DFT results

At the r²SCAN level, orthorhombic In2LiMg2 (Immm) shows a share of sunlight that a flat surface absorbs of 22 %, a plasmonic quality −ε1/ε2 at 300 nm of 2.63, a reflectance at 300 nm of 80 %, a transmittance of daylight through a film 10 nm thick of 16 %, a contrast of the reflectance between polarisations at 300 nm of 10 points and a ratio of the second-greatest to the greatest of the three principal plasma energies of 0.91.
At the r²SCAN level, rhombohedral lithium antimonate (R3c) shows a hole mass in the heaviest direction of 3.09 mₑ, a holes' distance to the next band at their edge of 0.18 eV, a least vertical distance from the electrons' band to the next, near its edge of 4.68 eV and a holes' least distance to the next band, among the states near their edge of 0.00 eV.